Relaxed structures from a DFT study of randomly placed Ta atoms on W sites in W (Im-3m); 12.0 per 100 lattice sites

They can include metastable forms, forms that only their symmetry keeps from distorting, and reference structures, such as a clean host or a free molecule. Many lattices were held, and may come from another functional. Learned potentials proposed many of the starting structures, and made any amorphous part.

A periodic cell (24 Ta and 176 W atoms), relaxed in PBEsol with the lattice free:
200
Lattice="-3.1538 -6.3115 -12.6289 3.1539 -12.62 6.313 -14.1963 -1.5775 4.7367" pbc="T T T"
W -4.736 -7.887 -11.051
W -6.309 -9.458 -9.466
W -3.17 -9.473 -9.477
W -6.317 -6.309 -9.465
W -3.18 -6.313 -9.467
Ta -1.589 -14.205 -7.903
W -7.864 -11.035 -7.891
W -4.734 -11.038 -7.889
W -1.586 -11.034 -7.901
W -14.173 -7.903 -7.893
W -11.041 -7.87 -7.9
W -7.877 -7.874 -7.9
W -4.737 -7.885 -7.897
Ta -1.591 -7.896 -7.907
W -4.74 -4.737 -7.891
W -6.314 -15.782 -6.306
W -3.165 -15.796 -6.291
Ta -12.626 -12.617 -6.314
W -9.463 -12.619 -6.312
W -6.316 -12.611 -6.3
W -3.162 -12.606 -6.296
W -15.772 -9.466 -6.318
W -12.613 -9.462 -6.318
Ta -9.459 -9.459 -6.316
W -6.312 -9.462 -6.312
W -3.176 -9.471 -6.308
W -12.613 -6.31 -6.31
W -9.463 -6.308 -6.318
W -6.317 -6.309 -6.317
W -3.172 -6.303 -6.304
W -7.849 -17.363 -4.724
W -4.721 -17.356 -4.73
W -1.581 -17.359 -4.727
W -14.2 -14.196 -4.727
W -11.044 -14.184 -4.723
W -7.864 -14.178 -4.729
W -4.734 -14.199 -4.73
W -1.597 -14.217 -4.734
W -14.201 -11.04 -4.741
W -11.036 -11.036 -4.713
W -7.872 -11.046 -4.725
W -4.735 -11.044 -4.734
W -1.601 -11.033 -4.734
W -14.179 -7.883 -4.738
W -11.04 -7.877 -4.734
W -7.879 -7.883 -4.728
W -4.747 -7.898 -4.748
W -1.582 -7.901 -4.741
W -7.879 -4.743 -4.747
W -4.743 -4.731 -4.748
W -1.581 -4.713 -4.74
W -9.455 -18.936 -3.153
W -6.303 -18.931 -3.158
W -12.609 -15.782 -3.161
Ta -9.456 -15.772 -3.153
W -6.304 -15.775 -3.153
W -12.602 -12.612 -3.171
W -6.309 -12.619 -3.156
W -3.166 -12.623 -3.15
Ta -0.002 -12.625 -3.152
W -12.608 -9.466 -3.166
W -9.456 -9.464 -3.16
W -6.311 -9.469 -3.156
W -3.166 -9.47 -3.159
W -0.022 -9.481 -3.152
W -15.783 -6.304 -3.168
W -12.603 -6.297 -3.166
W -9.46 -6.312 -3.158
W -6.316 -6.314 -3.163
Ta -3.167 -6.315 -3.156
W -6.313 -3.158 -3.158
W -3.164 -3.166 -3.165
W -3.161 -15.78 -3.15
W -0.013 -15.773 -3.141
W -9.455 -12.616 -3.147
W -7.867 -17.357 -1.566
W -4.728 -17.352 -1.581
W -14.209 -17.347 -1.569
W -11.024 -17.345 -1.561
Ta -14.187 -14.188 -1.561
W -11.039 -14.186 -1.566
W -7.873 -14.188 -1.569
W -4.734 -14.201 -1.583
W -1.598 -14.221 -1.579
W -14.198 -11.051 -1.579
W -4.739 -11.051 -1.583
W -11.021 -11.049 -1.585
W -7.881 -11.042 -1.58
W -1.605 -11.035 -1.579
Ta -14.194 -7.864 -1.582
W -11.023 -7.881 -1.595
W -7.887 -7.893 -1.585
W -4.755 -7.909 -1.584
W -1.57 -7.902 -1.575
W -7.882 -4.751 -1.579
W -14.199 -4.727 -1.576
W -11.047 -4.741 -1.575
W -4.752 -4.721 -1.583
W -1.563 -4.714 -1.576
Ta -1.576 -1.575 -1.575
Ta -12.619 -18.933 -0.004
W -12.597 -15.79 0.007
W -9.454 -15.774 0.001
W -6.304 -15.775 -0.003
W -3.157 -15.783 -0.004
W -0.007 -15.775 0.001
W -12.596 -12.608 -0.009
W -9.454 -12.621 0.002
W -6.314 -12.619 -0.01
W -3.166 -12.625 0.001
Ta -0.005 -12.627 -0.002
Ta -12.6 -9.466 0.006
W -9.45 -9.468 -0.011
W -6.31 -9.471 -0.005
W -3.165 -9.469 -0.005
W -0.015 -9.473 0.012
W -12.607 -6.294 0.003
W -9.461 -6.31 -0.004
W -6.314 -6.312 -0.009
Ta -3.161 -6.312 -0.002
W -0.017 -6.301 0.007
W -9.462 -3.157 -0.001
W -6.311 -3.156 0.001
W -3.168 -3.159 0.012
W 0.001 -3.164 0.009
W -0.012 -0.014 0.009
W -7.883 -7.909 1.55
W -7.892 -17.359 1.572
W -11.033 -17.341 1.593
W -11.035 -14.204 1.577
W -7.896 -14.192 1.568
W -4.735 -14.2 1.557
W -1.579 -14.217 1.578
W 1.589 -14.205 1.588
W -11.018 -11.063 1.576
W -7.879 -11.049 1.566
W -4.742 -11.039 1.561
W -1.583 -11.032 1.577
W 1.576 -11.047 1.596
W -14.217 -7.87 1.58
W -11.03 -7.876 1.562
W -4.734 -7.904 1.574
W -1.575 -7.892 1.588
W -14.189 -4.735 1.573
W -11.05 -4.723 1.567
W -7.887 -4.717 1.554
W -4.728 -4.713 1.577
W -1.567 -4.722 1.59
W -7.872 -1.586 1.59
W -4.731 -1.571 1.584
W -9.449 -12.633 3.146
W -6.308 -12.622 3.147
W -9.453 -9.464 3.143
W -6.308 -9.465 3.149
W -3.165 -9.478 3.147
W -0.01 -9.479 3.147
W -0.008 -6.292 3.142
W -12.599 -15.794 3.165
W -9.459 -15.776 3.156
Ta -6.31 -15.782 3.154
W -12.608 -12.616 3.151
Ta -3.157 -12.624 3.159
W -0.011 -12.618 3.151
Ta -12.627 -9.451 3.15
W -12.615 -6.303 3.159
Ta -9.461 -6.306 3.156
Ta -6.31 -6.308 3.15
W -3.167 -6.302 3.154
W -12.616 -3.156 3.153
W -9.463 -3.153 3.155
W -6.307 -3.149 3.154
W -11.044 -14.206 4.731
W -7.902 -14.207 4.73
W -4.721 -14.214 4.743
W -1.566 -14.204 4.748
Ta -11.037 -11.059 4.74
W -7.902 -11.051 4.707
W -4.723 -11.039 4.722
W -1.57 -11.036 4.747
W 1.577 -11.047 4.742
W -11.058 -7.896 4.744
W -7.879 -7.904 4.731
W -4.709 -7.884 4.736
Ta -1.578 -7.884 4.741
W -11.066 -4.713 4.731
W -7.886 -4.706 4.736
W -9.461 -15.779 6.309
W -9.456 -12.634 6.321
Ta -6.305 -12.626 6.313
W -3.153 -12.626 6.318
W -0.015 -12.617 6.328
W -12.626 -9.455 6.317
W -9.455 -9.458 6.317
Ta -6.305 -9.469 6.313
W -12.625 -6.304 6.314
W -11.043 -14.205 7.876
W -7.882 -14.22 7.892
W -11.051 -11.048 7.875
W -7.9 -11.046 7.893
Ta -9.462 -12.625 9.473

A periodic cell (24 Ta and 176 W atoms), relaxed in PBEsol with the lattice free:
200
Lattice="0.0085 -6.3061 -12.635 -12.6233 -6.3015 3.165 -6.3121 12.6122 -6.3133" pbc="T T T"
Ta -7.878 4.734 -17.372
W -12.626 0.005 -15.766
W -9.453 0.011 -15.776
W -6.301 0.004 -15.787
W -12.615 3.147 -15.781
W -9.467 3.149 -15.779
W -6.296 3.146 -15.786
W -6.293 6.314 -15.785
W -17.355 -1.566 -14.214
W -14.188 -1.567 -14.211
W -11.039 -1.575 -14.203
W -7.887 -1.562 -14.202
W -4.717 -1.562 -14.209
W -17.355 1.573 -14.194
W -14.187 1.568 -14.194
W -11.046 1.57 -14.211
W -7.876 1.566 -14.213
W -4.735 1.57 -14.207
W -11.049 4.731 -14.215
W -7.881 4.724 -14.226
W -12.626 -6.291 -12.621
W -9.455 -6.289 -12.621
Ta -6.301 -6.302 -12.628
Ta -15.771 -3.149 -12.631
W -12.62 -3.147 -12.633
W -9.469 -3.143 -12.631
W -6.302 -3.145 -12.643
W -3.14 -3.15 -12.643
W -15.767 0.001 -12.628
W -12.617 0 -12.627
W -9.46 0.002 -12.631
W -6.305 0.006 -12.637
W -3.161 -0.015 -12.647
W -12.62 3.146 -12.63
Ta -9.464 3.15 -12.63
W -15.772 3.153 -12.624
W -6.311 3.154 -12.627
W -9.454 6.293 -12.62
Ta -6.302 6.306 -12.63
W -11.054 -4.729 -11.058
W -7.899 -4.731 -11.065
W -4.707 -4.727 -11.057
W -1.562 -4.73 -11.064
W -11.049 -1.567 -11.061
W -7.89 -1.552 -11.077
W -4.721 -1.56 -11.074
W -17.336 1.587 -11.051
W -14.195 1.579 -11.051
W -4.732 1.581 -11.056
W -14.203 4.722 -11.05
W -14.201 -7.882 -11.049
W -11.063 -7.867 -11.043
W -7.871 -7.878 -11.032
W -4.711 -7.891 -11.046
W -14.19 -4.736 -11.045
W -17.345 -1.572 -11.046
W -14.185 -1.562 -11.044
W -11.051 1.567 -11.042
W -7.878 1.574 -11.044
W -11.05 4.73 -11.046
W -7.881 4.729 -11.038
W -4.722 4.725 -11.04
W -7.886 7.892 -11.038
W -12.619 -9.456 -9.468
Ta -9.46 -9.46 -9.464
W -12.616 -6.315 -9.48
W -9.469 -6.305 -9.465
W -6.313 -6.323 -9.48
W -3.144 -6.31 -9.479
W -15.79 -3.153 -9.484
W -12.6 -3.15 -9.487
Ta -6.327 -3.151 -9.5
W -3.135 -3.162 -9.507
Ta -9.465 -3.15 -9.477
W -15.781 0.012 -9.475
W -12.614 0.009 -9.48
W -9.47 0.004 -9.475
W -6.319 0.021 -9.49
W -3.152 0.015 -9.488
W -15.781 3.146 -9.475
W -12.622 3.133 -9.489
W -9.45 3.145 -9.483
W -18.914 3.15 -9.456
W -6.308 3.163 -9.47
W -3.173 3.162 -9.454
W -12.622 6.313 -9.49
W -9.449 6.317 -9.477
W -6.302 6.309 -9.472
W -6.309 9.461 -9.47
W -14.193 -7.881 -7.896
W -11.045 -7.878 -7.88
W -7.88 -7.886 -7.877
W -7.89 -4.753 -7.881
Ta -14.2 -4.725 -7.888
W -11.05 -4.739 -7.884
Ta -4.718 -4.742 -7.886
W -1.569 -4.723 -7.904
Ta -14.199 -1.572 -7.886
W -11.057 -1.566 -7.888
W -7.898 -1.561 -7.895
Ta -4.701 -1.571 -7.903
Ta -1.56 -1.574 -7.895
W -17.348 1.59 -7.877
W -14.2 1.576 -7.889
W -11.043 1.574 -7.891
W -7.896 1.598 -7.905
W -4.725 1.601 -7.904
W -17.355 4.728 -7.886
Ta -14.207 4.72 -7.891
Ta -11.051 4.719 -7.898
W -7.871 4.729 -7.901
W -4.729 4.739 -7.891
W -11.028 7.888 -7.89
W -7.866 7.895 -7.899
W -12.603 -9.462 -6.321
W -12.593 -6.305 -6.312
W -9.461 -6.314 -6.313
W -6.319 -6.329 -6.311
W -9.484 -3.163 -6.325
W -6.313 -3.163 -6.306
W -3.128 -3.16 -6.287
W -12.614 -3.147 -6.294
W -15.781 0.013 -6.296
W -12.615 0.006 -6.304
W -9.478 0.012 -6.327
Ta -6.31 0.032 -6.319
W -3.145 0.027 -6.292
W -15.795 3.146 -6.3
W -12.638 3.125 -6.3
W -9.45 3.142 -6.315
W -6.301 3.168 -6.317
W -3.151 3.165 -6.311
W -15.793 6.303 -6.3
W -12.632 6.328 -6.295
Ta -9.439 6.328 -6.31
W -6.299 6.313 -6.313
W -9.466 9.461 -6.319
W -6.298 9.456 -6.325
W -7.887 -4.755 -4.751
W -11.039 -7.884 -4.732
W -14.195 -4.718 -4.723
W -11.052 -4.742 -4.741
W -4.714 -4.742 -4.742
W -14.207 -1.567 -4.728
W -11.063 -1.566 -4.742
Ta -7.898 -1.564 -4.746
W -4.705 -1.573 -4.731
W -1.563 -1.575 -4.733
W -17.35 1.582 -4.729
W -14.205 1.579 -4.729
W -11.058 1.579 -4.732
W -7.906 1.588 -4.738
W -4.71 1.592 -4.737
W -1.579 1.577 -4.733
W -17.357 4.725 -4.729
W -14.209 4.726 -4.726
Ta -11.056 4.722 -4.718
W -7.883 4.739 -4.73
W -4.719 4.744 -4.744
W -14.189 7.864 -4.718
W -11.05 7.892 -4.719
W -7.877 7.899 -4.725
W -4.736 7.877 -4.746
W -9.478 -6.312 -3.165
W -12.64 -3.153 -3.157
Ta -9.468 -3.17 -3.152
W -3.142 -3.145 -3.153
W -12.644 0.015 -3.158
W -9.48 0.025 -3.157
W -3.138 0.004 -3.153
Ta -6.309 3.167 -3.158
W -3.158 3.153 -3.158
W -3.157 6.306 -3.158
W -12.614 -6.298 -3.14
Ta -6.291 -3.162 -3.141
W -15.781 0.003 -3.147
W -6.296 0.015 -3.143
W -12.633 3.149 -3.139
W -15.778 3.153 -3.15
W -9.462 3.154 -3.14
W -15.78 6.303 -3.147
W -7.881 -4.763 -1.563
W -11.071 -4.747 -1.574
W -14.21 -1.574 -1.571
Ta -11.078 -1.552 -1.572
W -7.889 -1.555 -1.572
W -4.704 -1.571 -1.572
W -1.567 -1.572 -1.58
W -14.196 1.575 -1.582
W -11.052 1.587 -1.574
W -7.908 1.597 -1.578
W -4.712 1.587 -1.579
W -1.576 1.58 -1.582
W -12.623 -6.308 0.008
W -12.642 -3.157 0.017
Ta -9.464 -3.161 0.02
W -6.305 -3.144 0.011
W -3.161 0.013 -0.011
W -11.065 -4.751 1.591
W -12.616 -6.295 3.156

A periodic cell (24 Ta and 176 W atoms), relaxed in PBEsol with the lattice free:
200
Lattice="0.0001 12.6171 6.3069 -0.0003 6.3099 -12.6166 -15.7913 0.0001 -0.0004" pbc="T T T"
W -3.143 6.323 -12.6
Ta -14.226 7.899 -11.033
W -11.053 7.895 -11.035
Ta -7.914 7.862 -11.041
W -4.716 7.871 -11.037
W -1.578 7.891 -11.04
W -12.638 6.3 -9.46
W -9.474 6.291 -9.458
W -3.156 6.305 -9.457
W -0.015 6.306 -9.454
W -3.142 9.448 -9.472
W -12.641 9.479 -9.464
W -9.482 9.475 -9.462
Ta -6.312 9.457 -9.461
W -0.009 9.471 -9.456
W -6.304 6.29 -9.444
W -14.207 4.741 -7.885
W -11.053 4.733 -7.88
W -7.892 4.724 -7.88
W -4.741 4.731 -7.886
W -1.589 4.738 -7.894
W -14.211 7.884 -7.882
Ta -11.058 7.88 -7.878
W -7.906 7.869 -7.87
W -4.728 7.873 -7.874
W -1.576 7.884 -7.89
W -14.224 11.025 -7.897
W -11.061 11.015 -7.893
W -7.895 11.041 -7.861
Ta -4.722 11.041 -7.87
W -1.574 11.031 -7.887
W -14.211 14.192 -7.893
W -11.051 14.209 -7.893
Ta -7.889 14.207 -7.88
W -4.746 14.186 -7.89
Ta -1.577 14.176 -7.884
W -12.64 3.162 -6.291
W -9.469 3.162 -6.294
W -6.325 3.167 -6.318
W -3.151 3.16 -6.317
Ta 0.001 3.155 -6.303
W -15.781 6.302 -6.317
W -12.636 6.305 -6.293
W -9.466 6.3 -6.294
W -6.321 6.305 -6.306
W -3.171 6.301 -6.322
W -6.327 9.449 -6.295
W -15.782 9.463 -6.316
W -12.64 9.462 -6.295
W -9.47 9.459 -6.29
W -3.156 9.462 -6.309
Ta -12.635 12.597 -6.332
W -9.472 12.6 -6.31
W -6.316 12.613 -6.281
W -3.158 12.615 -6.285
W -0.001 12.594 -6.306
W -12.629 15.787 -6.331
W -9.47 15.791 -6.309
W -6.318 15.769 -6.284
Ta -3.16 15.775 -6.281
W -0.001 15.789 -6.308
W -14.194 4.74 -4.723
W -11.051 4.731 -4.727
W -7.905 4.737 -4.738
W -4.755 4.723 -4.747
W -1.574 4.732 -4.732
W -14.206 7.885 -4.728
W -11.054 7.881 -4.729
W -7.902 7.885 -4.728
W -4.75 7.892 -4.74
Ta -1.566 7.898 -4.747
W -14.22 11.027 -4.724
W -11.043 11.024 -4.722
W -7.894 11.033 -4.717
W -4.742 11.044 -4.73
W -1.582 11.038 -4.727
Ta -14.22 14.201 -4.722
Ta -11.045 14.2 -4.718
W -7.89 14.19 -4.728
W -4.746 14.185 -4.71
W -1.576 14.185 -4.718
W -14.22 17.348 -4.722
W -11.043 17.343 -4.729
W -7.896 17.342 -4.721
W -4.746 17.35 -4.711
W -1.575 17.362 -4.716
W -15.783 3.153 -3.153
W -12.631 3.16 -3.156
W -9.486 3.159 -3.159
W -6.331 3.165 -3.153
W -12.63 6.309 -3.152
W -9.481 6.309 -3.154
W -6.335 6.307 -3.168
Ta -3.158 6.291 -3.158
W -9.481 9.456 -3.152
W -6.337 9.475 -3.162
W -3.157 9.482 -3.153
W -3.144 3.163 -3.146
W -15.775 6.305 -3.144
W -12.629 9.45 -3.15
W -15.772 9.473 -3.149
W -12.644 12.587 -3.142
W -9.451 12.597 -3.148
W -6.31 12.62 -3.149
W -3.161 12.625 -3.148
W -0.017 12.609 -3.14
W -12.64 15.796 -3.14
W -9.452 15.785 -3.149
W -6.314 15.766 -3.145
W -3.163 15.773 -3.146
W -0.012 15.779 -3.138
W -14.22 1.595 -1.588
W -11.053 1.589 -1.595
W -7.919 1.581 -1.584
W -4.716 1.582 -1.583
W -1.57 1.585 -1.575
W -14.207 4.74 -1.58
W -11.059 4.735 -1.583
W -7.915 4.744 -1.601
W -4.737 4.734 -1.579
W -1.561 4.717 -1.565
W -14.201 7.887 -1.58
W -11.056 7.886 -1.583
W -7.909 7.889 -1.582
Ta -4.763 7.889 -1.578
W -1.556 7.886 -1.58
W -14.211 11.032 -1.577
W -11.055 11.035 -1.574
W -7.901 11.04 -1.581
W -4.747 11.054 -1.592
W -1.565 11.055 -1.587
W -14.206 14.186 -1.578
Ta -11.05 14.195 -1.57
W -7.893 14.193 -1.58
W -4.739 14.199 -1.579
W -1.588 14.189 -1.58
W -6.318 0.001 0.002
W -0.004 0.006 -0.008
W -12.629 3.168 -0.015
W -9.486 3.164 -0.021
Ta -6.308 3.169 -0.011
W -3.151 3.154 -0.001
W -0.009 3.169 -0.01
W -15.781 6.309 -0.002
W -12.635 6.314 -0.009
W -9.484 6.315 -0.012
W -6.331 6.309 -0.001
W -3.145 6.302 0.006
W -15.783 9.464 -0.005
W -12.628 9.46 -0.006
W -9.48 9.464 -0.008
W -6.332 9.469 -0.001
Ta -3.151 9.472 0.006
W -15.786 12.622 -0.001
W -12.64 12.606 0.013
W -9.473 12.608 0.008
W -6.327 12.614 -0.017
W -3.147 12.613 -0.013
W -14.214 4.737 1.57
W -11.072 4.733 1.557
W -7.91 4.74 1.558
W -4.712 4.749 1.58
W -1.571 4.727 1.574
W -14.198 7.879 1.557
W -11.064 7.897 1.556
W -7.894 7.9 1.562
W -4.748 7.881 1.577
W -1.573 7.869 1.575
W -14.195 11.049 1.56
W -11.056 11.041 1.573
W -7.917 11.036 1.558
W -4.742 11.043 1.572
W -1.566 11.059 1.568
W -14.202 14.19 1.584
W -11.055 14.195 1.575
W -7.907 14.206 1.564
Ta -4.73 14.207 1.56
W -1.581 14.19 1.587
W -15.781 6.299 3.137
W -12.635 6.312 3.138
Ta -9.489 6.306 3.134
W -6.318 6.311 3.14
W -3.153 6.3 3.138
Ta -15.77 9.473 3.139
W -12.63 9.468 3.138
W -9.492 9.473 3.139
W -6.324 9.465 3.136
W -3.153 9.463 3.141
W -15.786 12.623 3.149
W -12.632 12.624 3.146
W -9.485 12.623 3.147
Ta -6.339 12.621 3.144
W -3.14 12.631 3.154
W -14.204 11.049 4.723
W -11.046 11.042 4.714
W -7.912 11.033 4.736
Ta -4.741 11.042 4.738
W -1.572 11.063 4.733
Ta -12.627 12.615 6.292
W -9.489 12.612 6.296
